Simulation summary

crystal; symmetry; case; theory; remark; result
In3AuSr3Ge2(10-10); P-62m, no. 189; 19.6 Å film; HSE06; -; DOS near EF (about ±0.2 eV) 0.265 states/eV per atom
Ga6YLa2; R-3m, no. 166; -; HSE06; -; "shear sound speed (polycrystalline) 3.048 km/s; Debye temperature from elastic constants 351.8 K"
Cu2AuRh(110); P4/mmm, no. 123; 5.8 Å film; r2SCAN; -; work function 4.98 eV
ordered Ga1.5Al0.5NAs; Pm, no. 6; point defect Al_As^0 (next to 4 Ga), 32-atom cell, from the pure elements; rMS-RPBEl; doubtful: it includes the strain energy of another functional's geometry; energy of formation -0.47 eV